DFT results

| Compound | System | Functional | Remark | Result |
|---|---|---|---|---|
| the reaction RhI3* → RhI2* + I* on Si-terminated MnP-type RhSi(011) (axes b < a < c) | - | harmonic transition-state theory on rev-vdW-DF2 | this method missed its lab check on barriers | log10 of the rate constant of the forward reaction in s⁻¹ at 200 °C 10.8; log10 of the rate constant of the forward reaction in s⁻¹ at 300 °C 11.1; log10 of the rate constant of the forward reaction in s⁻¹ at 400 °C 11.3; log10 of the backward rate constant in site⁻¹ s⁻¹ at 300 °C and unit coverages 7.1; reactive sticking coefficient at 300 °C (log10) 0.0 |
| Al(C₂H₅)₂ + TaCl₅ → Al(C₂H₅)₂Cl + TaCl₄ reaction with all species adsorbed on Al-terminated Al₃Ta(110) | - | harmonic transition-state theory on r²SCAN+rVV10//rev-vdW-DF2 | the same calculation in rev-vdW-DF2 missed its lab check on barriers | base-10 logarithm of the per-site forward rate constant in s⁻¹ at 200 °C and unit coverages 10.4; base-10 logarithm of the per-site forward rate constant in s⁻¹ at 300 °C and unit coverages 10.5; base-10 logarithm of the per-site forward rate constant in s⁻¹ at 400 °C and unit coverages 10.6 |
| the reaction Ti(NH2)(HI)* → Ti(NH2)* + HI* on N/Ti-terminated TiN(100) | - | harmonic transition-state theory on RPBE//rev-vdW-DF2 | - | log10 of the rate constant of the forward reaction in s⁻¹ at 200 °C 5.7; log10 of the rate constant of the forward reaction in s⁻¹ at 300 °C 7.1; log10 of the rate constant of the forward reaction in s⁻¹ at 400 °C 8.1 |
| reaction Al(N(CH3)2)(CH3)* → Al(N(CH3)2)* + CH3* on W(110) | - | harmonic transition-state theory on rev-vdW-DF2 | this method missed its lab check on barriers | log10 of the rate constant of the forward reaction in s⁻¹ at 200 °C 5.7; log10 of the rate constant of the forward reaction in s⁻¹ at 300 °C 6.6; log10 of the rate constant of the forward reaction in s⁻¹ at 400 °C 7.3; log10 of the backward rate constant in site⁻¹ s⁻¹ at 300 °C and unit coverages 6.0 |
| surface reaction CH₂NC_ads → CHNC_ads + H_ads on single-crystal Ir(111) | - | harmonic transition-state theory on rev-vdW-DF2 | this method missed its lab check on barriers | log10 of the rate constant of the forward reaction in s⁻¹ at 200 °C 3.7; log10 of the rate constant of the forward reaction in s⁻¹ at 300 °C 5.1; log10 of the rate constant of the forward reaction in s⁻¹ at 400 °C 6.1; log10 of the backward rate constant in site⁻¹ s⁻¹ at 300 °C and unit coverages 6.5 |
| reaction TiI4* + Si* → TiI3* + SiI* on Si-terminated C49-TiSi2(021) (axes a < c < b) | - | harmonic transition-state theory on optB88-vdW//rev-vdW-DF2 | the same calculation in rev-vdW-DF2 missed its lab check on barriers; the surface itself rearranges | base-10 logarithm of the per-site forward rate constant in s⁻¹ at 200 °C and unit coverages 8.5; base-10 logarithm of the per-site forward rate constant in s⁻¹ at 300 °C and unit coverages 9.2; base-10 logarithm of the per-site forward rate constant in s⁻¹ at 400 °C and unit coverages 9.6; log10 of the backward rate constant in site⁻¹ s⁻¹ at 300 °C and unit coverages 7.3 |
| elementary step Mo(PF₂)(PF₃)₃* + * → Mo(PF₃)₃* + PF₂* on Mo(110) | - | harmonic transition-state theory on RPBE//rev-vdW-DF2 | - | log10 of the rate constant of the forward reaction in s⁻¹ at 200 °C 4.8; log10 of the rate constant of the forward reaction in s⁻¹ at 300 °C 6.2; log10 of the rate constant of the forward reaction in s⁻¹ at 400 °C 7.2; log10 of the backward rate constant in site⁻¹ s⁻¹ at 300 °C and unit coverages 1.7 |
| CH₃C(O)CHCHCHC* + O* → CH₃C(O)CHCCHC* + OH* on Ru(0001) | - | harmonic transition-state theory on r²SCAN+rVV10//rev-vdW-DF2 | the same calculation in rev-vdW-DF2 missed its lab check on barriers | base-10 logarithm of the per-site forward rate constant in s⁻¹ at 200 °C and unit coverages -2.7; base-10 logarithm of the per-site forward rate constant in s⁻¹ at 300 °C and unit coverages 0.1; base-10 logarithm of the per-site forward rate constant in s⁻¹ at 400 °C and unit coverages 2.1; log10 of the backward rate constant in site⁻¹ s⁻¹ at 300 °C and unit coverages 3.4 |
| reaction Ru(chd)(CO)3* → Ru(CO)3* + chd* on Ru/Si-terminated CsCl-type RuSi(110) | chd: 1,3-cyclohexadiene | harmonic transition-state theory on r²SCAN+rVV10//rev-vdW-DF2 | the same calculation in rev-vdW-DF2 missed its lab check on barriers; the path may rise further; only an estimate, as no saddle converged | log10 of the rate constant of the forward reaction in s⁻¹ at 200 °C 10.1; log10 of the rate constant of the forward reaction in s⁻¹ at 300 °C 10.5; log10 of the rate constant of the forward reaction in s⁻¹ at 400 °C 10.8; log10 of the backward rate constant in site⁻¹ s⁻¹ at 300 °C and unit coverages -7.3; reactive sticking coefficient at 300 °C (log10) -0.7 |
| Al(CH₃)₃Cl* → Al(CH₃)₂Cl* + CH₃* on Al-terminated Al₃Ti(110) | - | harmonic transition-state theory on optB88-vdW//rev-vdW-DF2 | the same calculation in rev-vdW-DF2 missed its lab check on barriers | log10 of the rate constant of the forward reaction in s⁻¹ at 200 °C 8.4; log10 of the rate constant of the forward reaction in s⁻¹ at 300 °C 9.0; log10 of the rate constant of the forward reaction in s⁻¹ at 400 °C 9.4 |
| conversion of NH₃* and Br* into NH₂* and HBr* over the silicon-terminated (101̄1) facet of hexagonal MoSi₂ | - | harmonic transition-state theory on optB88-vdW//rev-vdW-DF2 | the same calculation in rev-vdW-DF2 missed its lab check on barriers; the surface itself rearranges | base-10 logarithm of the per-site forward rate constant in s⁻¹ at 200 °C and unit coverages -0.2; base-10 logarithm of the per-site forward rate constant in s⁻¹ at 300 °C and unit coverages 2.1; base-10 logarithm of the per-site forward rate constant in s⁻¹ at 400 °C and unit coverages 3.7 |
| SiHBr₃(ads) → SiBr₃(ads) + H(ads) on Si-terminated Mo₃Si(110) | - | harmonic transition-state theory on optB88-vdW//rev-vdW-DF2 | the same calculation in rev-vdW-DF2 missed its lab check on barriers; the barrier may be too low, as DFT didn't follow the whole path; it probably has a faster way to split | log10 of the rate constant of the forward reaction in s⁻¹ at 200 °C 9.4; log10 of the rate constant of the forward reaction in s⁻¹ at 300 °C 10.0; log10 of the rate constant of the forward reaction in s⁻¹ at 400 °C 10.4; log10 of the backward rate constant in site⁻¹ s⁻¹ at 300 °C and unit coverages 0.5; reactive sticking coefficient at 300 °C (log10) -1.5 |
| reaction cyclo[CH(SiH2)CHCHCHCH]* → cyclo[CH(SiH)CHCHCHCH]* + H* on Ni/Si-terminated NiSi(010) (axes b < a < c) | - | harmonic transition-state theory on rev-vdW-DF2 | this method missed its lab check on barriers | log10 of the rate constant of the forward reaction in s⁻¹ at 200 °C 10.5; log10 of the rate constant of the forward reaction in s⁻¹ at 300 °C 11.0; log10 of the rate constant of the forward reaction in s⁻¹ at 400 °C 11.4; log10 of the backward rate constant in site⁻¹ s⁻¹ at 300 °C and unit coverages 8.9 |
| the reaction AlH3(N(CH3)3)* → AlH2(N(CH3)3)* + H* on Al/Sc-terminated Al3Sc(111) precovered with 10.3 Sc per nm² | 1.16 nm² cell | harmonic transition-state theory on rev-vdW-DF2 | this method missed its lab check on clean surfaces' barriers; it may split as it lands; the saddle has no imaginary mode on a rigid slab; may be too fast, as any rise to the separated fragments isn't counted | log10 of the rate constant of the forward reaction in s⁻¹ at 200 °C 12.1; log10 of the rate constant of the forward reaction in s⁻¹ at 300 °C 12.3; log10 of the rate constant of the forward reaction in s⁻¹ at 400 °C 12.4 |
| elementary step CHCHCHCHC* + * → CHCHCHC* + CH* on Rh(111) | - | harmonic transition-state theory on optB88-vdW//rev-vdW-DF2 | the same calculation in rev-vdW-DF2 missed its lab check on barriers | log10 of the rate constant of the forward reaction in s⁻¹ at 200 °C 1.7; log10 of the rate constant of the forward reaction in s⁻¹ at 300 °C 3.7; log10 of the rate constant of the forward reaction in s⁻¹ at 400 °C 5.2; log10 of the backward rate constant in site⁻¹ s⁻¹ at 300 °C and unit coverages 4.0 |
| reaction Hf(N(CH3)2)2(NH2)* → Hf(N(CH3)2)(NH2)* + N(CH3)2* on Hf/N-terminated HfN(100) | - | harmonic transition-state theory on r²SCAN+rVV10//rev-vdW-DF2 | the same calculation in rev-vdW-DF2 missed its lab check on barriers; the program warned about an electronic state | log10 of the rate constant of the forward reaction in s⁻¹ at 200 °C 3.8; log10 of the rate constant of the forward reaction in s⁻¹ at 300 °C 5.5; log10 of the rate constant of the forward reaction in s⁻¹ at 400 °C 6.6; log10 of the backward rate constant in site⁻¹ s⁻¹ at 300 °C and unit coverages 5.0 |
| CH₃CH₂CH(ads) → CH₃CH₂C(ads) + H(ads) on Al-terminated RuAl(100) | - | harmonic transition-state theory on optB88-vdW//rev-vdW-DF2 | the same calculation in rev-vdW-DF2 missed its lab check on barriers | log10 of the rate constant of the forward reaction in s⁻¹ at 200 °C -2.0; log10 of the rate constant of the forward reaction in s⁻¹ at 300 °C 0.6; log10 of the rate constant of the forward reaction in s⁻¹ at 400 °C 2.4; log10 of the backward rate constant in site⁻¹ s⁻¹ at 300 °C and unit coverages 5.7 |
| CH₃CH(CH₃)NCHCHNC(CH₃)CH₃(a) → CH₃CH(CH₃)NCHCHNC(CH₂)CH₃(a) + H(a) on CoAl(110)-Al/Co | - | harmonic transition-state theory on RPBE//rev-vdW-DF2 | the program warned about an electronic state | log10 of the rate constant of the forward reaction in s⁻¹ at 200 °C 6.7; log10 of the rate constant of the forward reaction in s⁻¹ at 300 °C 7.9; log10 of the rate constant of the forward reaction in s⁻¹ at 400 °C 8.8; log10 of the backward rate constant in site⁻¹ s⁻¹ at 300 °C and unit coverages 2.5 |
| reaction Co(tmeda)Cl* → CoCl* + tmeda* on Si-terminated CoSi2(111) | tmeda: tetramethylethylenediamine | harmonic transition-state theory on rev-vdW-DF2 | this method missed its lab check on barriers; only an estimate, as no saddle converged | log10 of the rate constant of the forward reaction in s⁻¹ at 200 °C 10.4; log10 of the rate constant of the forward reaction in s⁻¹ at 300 °C 10.8; log10 of the rate constant of the forward reaction in s⁻¹ at 400 °C 11.1; log10 of the backward rate constant in site⁻¹ s⁻¹ at 300 °C and unit coverages 8.7 |
| reaction of adsorbed TaBr₅ with adsorbed H to form adsorbed TaBr₄ and adsorbed HBr on the Si-terminated (101̄2) facet of TaSi₂ | - | harmonic transition-state theory on rev-vdW-DF2 | this method missed its lab check on barriers; the barrier may be far too high, as the path may not begin at the reactant's lowest pose | base-10 logarithm of the per-site forward rate constant in s⁻¹ at 200 °C and unit coverages 0.4; base-10 logarithm of the per-site forward rate constant in s⁻¹ at 300 °C and unit coverages 2.7; base-10 logarithm of the per-site forward rate constant in s⁻¹ at 400 °C and unit coverages 4.3; log10 of the backward rate constant in site⁻¹ s⁻¹ at 300 °C and unit coverages 7.1 |
| decomposition of surface-bound C₂H₄ to 2 surface-bound CH₂ fragments on the Co(0001) facet | - | harmonic transition-state theory on rev-vdW-DF2 | this method missed its lab check on barriers | log10 of the rate constant of the forward reaction in s⁻¹ at 200 °C 4.0; log10 of the rate constant of the forward reaction in s⁻¹ at 300 °C 5.6; log10 of the rate constant of the forward reaction in s⁻¹ at 400 °C 6.7; log10 of the backward rate constant in site⁻¹ s⁻¹ at 300 °C and unit coverages 8.3; reactive sticking coefficient at 300 °C (log10) -1.1 |
| NH₂_ad → NH_ad + H_ad on IrSi (011) (Si-terminated, axes b < a < c) | - | harmonic transition-state theory on optB88-vdW//rev-vdW-DF2 | the same calculation in rev-vdW-DF2 missed its lab check on barriers | log10 of the rate constant of the forward reaction in s⁻¹ at 200 °C -4.6; log10 of the rate constant of the forward reaction in s⁻¹ at 300 °C -1.7; log10 of the rate constant of the forward reaction in s⁻¹ at 400 °C 0.3; log10 of the backward rate constant in site⁻¹ s⁻¹ at 300 °C and unit coverages 8.7 |
| the reaction Ta(CH3OH)(NH2)* → Ta(NH2)* + CH3OH* on N-terminated ε-TaN(10-11) | - | harmonic transition-state theory on r²SCAN+rVV10//rev-vdW-DF2 | the same calculation in rev-vdW-DF2 missed its lab check on barriers | log10 of the rate constant of the forward reaction in s⁻¹ at 200 °C 6.2; log10 of the rate constant of the forward reaction in s⁻¹ at 300 °C 7.5; log10 of the rate constant of the forward reaction in s⁻¹ at 400 °C 8.5; log10 of the backward rate constant in site⁻¹ s⁻¹ at 300 °C and unit coverages 6.4 |
| reaction Ti(CH3)CpCl2* → TiCpCl2* + CH3* on Al-terminated γ-TiAl(110) | - | harmonic transition-state theory on rev-vdW-DF2 | this method missed its lab check on barriers; the barrier may be far too high, as the path may not begin at the reactant's lowest pose; DFT didn't follow the whole path | log10 of the rate constant of the forward reaction in s⁻¹ at 200 °C 6.2; log10 of the rate constant of the forward reaction in s⁻¹ at 300 °C 7.4; log10 of the rate constant of the forward reaction in s⁻¹ at 400 °C 8.2; log10 of the backward rate constant in site⁻¹ s⁻¹ at 300 °C and unit coverages 1.7 |